Computed values

[r²SCAN+D3(BJ)] AuCuRb2O4 (space group Amm2): V/N = 20.1 Å^3/atom
[DFT (PBEsol)] ordered AlP0.2Sb0.8 (space group I-4), +2.4% biaxial strain in the (001) plane: V/N = 27.9 Å^3/atom
[SCAN] ordered K0.5Li0.5CuBr2 (space group I222): V/N = 27.2 Å^3/atom
[DFT (PBEsol)] GaAuMg2Se4 (space group I-42m), at 2 GPa: V/N = 24.2 Å^3/atom
[r2SCAN meta-GGA] NaSrBa2 (space group F-43m): V/N = 56.2 Å^3/atom
[r²SCAN+SOC] Ti3ZrHf2N6 (space group C2/m), -0.8% uniaxial strain along [100]: V/N = 10.6 Å^3/atom
[r2SCAN meta-GGA] AuAgCs4PAs (space group Cm): V/N = 35.9 Å^3/atom
[OFR2] L12 Ni3Ge: V/N = 11.0 Å^3/atom